Calculated properties

According to the relaxation of a second structure type (r²SCAN), LaPdSb [F-43m] has a DFT bandgap change ΔE_g on going to the ZrBeSi-type phase of -0.45 eV and a relative volume change on going to the ZrBeSi-type phase of -3.7 %.
According to the relaxation of a second structure type (r²SCAN), ScZnIn [F-43m] has a DFT bandgap change ΔE_g on going to the ZrBeSi-type phase of 0.00 eV and a relative volume change on going to the ZrBeSi-type phase of -7.0 %.
At the the relaxation of a second structure type (r²SCAN) level, ZrAuGa [F-43m] shows a DFT bandgap change ΔE_g on going to the ZrBeSi-type phase of -0.79 eV and a relative volume change on going to the ZrBeSi-type phase of -11.0 %.